{"compound": "BaAl₂Zr₂O₈", "space_group": "P-3", "method": "r2SCAN", "volume [Å³ per atom]": 17.8}
{"compound": "Y₄AgZn", "space_group": "P4/mmm", "method": "vdW-DF-C09", "formation energy [eV per atom]": -0.21}
{"compound": "ReRu2Sb", "space_group": "I4/mmm", "method": "SevenNet-0 (machine-learned potential)", "formation energy [eV per atom]": 0.34}
{"compound": "ZrZnInAl", "space_group": "Pmmm", "method": "MS-B86bl", "formation energy [eV per atom]": -0.40}
{"compound": "SrSbAsO₆", "space_group": "P312", "method": "HSEsol", "onset of strong absorption (10 per μm) [eV]": 5.842, "reflectance at 589 nm [%]": 8.007, "refractive index at 589 nm": 1.789, "extinction coefficient at 589 nm": 0.000, "refractive index at 193 nm": 2.146, "extinction coefficient at 193 nm": 0.322}
{"compound": "Ag₄In₄Se₅S₃", "space_group": "P1", "system": "biaxially strained by +1% in the (001) plane", "method": "sX-LDA", "computed band gap [eV]": 1.15}
{"compound": "PdS₂Br₆", "space_group": "P-1", "method": "LDA", "remark": "doubtful: it includes the strain energy of another functional's geometry", "formation energy [eV per atom]": -0.44}
{"compound": "MnFe5CoGe", "space_group": "P2/m", "system": "+3% biaxial strain in the (100) plane", "method": "BEEF-vdW", "density of states within about 0.4 eV of the Fermi level [states/eV per atom]": 0.865, "spin polarisation near the Fermi level [%]": -17.67, "largest spin moment on one atom [μB]": 2.639}
{"compound": "NaLiTa₂S₄", "space_group": "P-3m1", "method": "HSE06", "formation energy [eV per atom]": -1.39}
{"compound": "Rh₃GaC", "space_group": "Pm-3m", "method": "PBEsol+DMFT", "largest lasting moment of a d shell in the paramagnet [μB]": 0.037, "largest instantaneous moment of a d shell [μB]": 1.261, "mass enhancement of the quasiparticles": 1.152}
{"compound": "Co4Ni3Cu", "space_group": "P2/m", "system": "-1% uniaxial strain along [010]", "method": "EAM (force field)", "volume [Å³ per atom]": 11.1}
{"compound": "Ni2Pt", "space_group": "P-3m1", "system": "on the lattice of Ir2Pt", "method": "rMS-RPBEl", "computed band gap [eV]": 0.00}
{"compound": "CrV₃", "space_group": "P4/nmm", "method": "SevenNet-l3i5 (machine-learned potential)", "bulk modulus [GPa]": 201}
{"compound": "Mg₄GaPb₅", "space_group": "P4/mmm", "system": "lattice fixed to that of Mg₄GaSn₅", "method": "mBEEF", "density of states within about 0.2 eV of the Fermi level [states/eV per atom]": 0.378}
{"compound": "WAlGe", "space_group": "I4mm", "method": "HSE06", "formation energy [eV per atom]": -0.04}
{"compound": "GeSiCSn", "space_group": "I2₁2₁2₁", "system": "under uniaxial strain of +1% in the [010] direction", "method": "HSE06", "computed band gap [eV]": 1.05}
{"compound": "LaPtPO", "space_group": "P4/nmm", "method": "LDA (VWN)", "computed band gap [eV]": 0.00}
{"compound": "HfSn₂Se₆", "system": "atomically thin sheet, lattice fixed to that of HfSn₂S₆", "method": "r2SCAN", "ionization energy [eV]": 5.84}
{"compound": "Al₂GeSe", "space_group": "I-42d", "system": "biaxially strained by -2.4% in the (001) plane", "method": "optB88-vdW", "hole mass (harmonic mean over directions) [m_e]": 0.478, "energy relative to the unstrained cell [meV/atom]": 7.898, "mean in-plane stress, positive in tension [GPa]": -2.187}
{"compound": "C₄Cl₃CoO₄Si", "space_group": "R3", "system": "at 3 gigapascals", "method": "LDA", "remark": "doubtful", "hole mass (harmonic mean over directions) [m_e]": 6.733}
{"compound": "Rb₃SbO₄", "space_group": "Imm2", "system": "lattice fixed to that of Cs₃SbO₄", "method": "PBEsol+D3", "electron effective mass [electron masses]": 0.45}
{"compound": "β-BiFeO3", "space_group": "Pnma", "system": "at 6 GPa", "method": "r2SCAN", "remark": "not the ground state", "lattice constant a [Å]": 5.618, "lattice constant b [Å]": 7.738, "lattice constant c [Å]": 5.390, "density [g/cm³]": 8.868, "mean distance to the nearest neighbour [Å]": 2.065, "shortest distance from Fe to its first shell of neighbours [Å]": 2.011, "observed": "BiFeO3 (R3c) at ambient pressure: density 8.38 g/cm³ (bulk)"}
{"compound": "NbIr2", "space_group": "C2/m", "method": "AM05", "remark": "doubtful: it includes the strain energy of another functional's geometry", "formation energy [eV per atom]": -0.40}
{"compound": "TlMgSbBr₆", "space_group": "P312", "system": "at 2 gigapascals", "method": "DD-RSH-CAM", "computed band gap [eV]": 3.77}
{"compound": "Ir₂Co₅", "space_group": "R-3m", "system": "biaxially strained by +2.25% in the (0001) plane, cell otherwise fixed", "method": "r2SCAN", "magnetic moment [μB per atom]": 1.55}
{"compound": "Sc₅MnBi₃", "space_group": "P6₃/mcm", "method": "PBE", "formation energy [eV per atom]": -0.40}
{"compound": "Hf₃Mn₃Ru₄Ir₂", "space_group": "P4/mmm", "method": "PBEsol", "transverse speed of sound in a polycrystal [km/s]": 2.643, "elastic Debye temperature [K]": 357.0}
{"compound": "Zr₅SSe₉", "space_group": "P3m1", "system": "at 3 gigapascals", "method": "r2SCAN+D3(BJ)", "volume [Å³ per atom]": 23.5}
{"compound": "InAl₅N₆", "space_group": "P3m1", "system": "biaxially strained by -2% in the (0001) plane", "method": "PBEsol", "hole mass (harmonic mean over directions) [m_e]": 0.753, "energy relative to the unstrained cell [meV/atom]": 11.85, "mean in-plane stress, positive in tension [GPa]": -8.571}
{"compound": "scheelite lutetium niobate", "space_group": "I4₁/a", "method": "SCAN", "hole mass (harmonic mean over directions) [m_e]": 2.075}
{"compound": "MnZrO₃", "space_group": "R3c", "system": "biaxially strained by -0.75% in the (0001) plane", "method": "r2SCAN", "strain normal to the (0001) plane [%]": 0.823}
{"compound": "NbIr₂Co", "space_group": "Ama2", "system": "lattice fixed to that of WIr₂Co", "method": "PBEsol", "bulk modulus [GPa]": 355}